compound  system  method  remark  result
bulk BAs (F-43m) in which C substitutes for 6.25% of the B (N_C = 2.3×10²¹ cm⁻³)  periodic array of neutral dopants, at the undoped r2SCAN lattice, no spin-orbit coupling  TASK on r2SCAN geometries  the same calculation in HSE06 missed its lab check  optical effective mass (undoped host with as many electrons in rigid bands) 0.388 m_e; unscreened plasma energy (undoped host with as many electrons in rigid bands) 2.85 eV
bulk BP (F-43m) in which Si substitutes for 6.25% of the P (N_Si = 2.7×10²¹ cm⁻³)  periodic array of neutral dopants, at the undoped r2SCAN lattice, no spin-orbit coupling  r²SCAN  the same calculation in HSE06 missed its lab check  optical effective mass (undoped host with as many holes in rigid bands) 0.446 m_e; unscreened plasma energy (undoped host with as many holes in rigid bands) 2.88 eV